First-principles data

[HSE06 on r2SCAN geometries] low-density amorphous InGaZnO4 (5.24 g/cm³), Ga atom (bonded to 4 O at 1.80 to 1.92 Å), quenched, defect-free, sample ID 8 (remark: such values missed their lab check; a learned potential made the glass): ⁷¹Ga quadrupole coupling constant (C_Q) = -19.4 MHz